Simulation summary

tetragonal Ga3CuPd4Ce2 (P-4m2)
functional: PET-OMat-S (machine-learned potential)
lowest optical phonon at the zone centre (negative if imaginary): 53.54 cm⁻¹

cubic VZrBaSrO6 (F-43m)
functional: PBEsol
density of states within about 0.2 eV of the Fermi level: 0.316 states/eV per atom
spin polarisation near the Fermi level: 88.07 %
largest spin moment on one atom: 0.878 μB

trigonal CrLiCs2F6 (P-3m1)
functional: MS-B86bl
formation energy: -2.78 eV/atom

monoclinic ZrCu2Tl2Se4 (C2/m), -0.5% (001) biaxial strain
functional: HSE06
calculated smallest direct gap: 0.908 eV